Calculated properties

Q: What does hybrid DFT (HSE06) give for monoclinic Na2FeCl2F4 in C2/m, monoclinic?
A: The calculated least direct gap is 2.41 eV.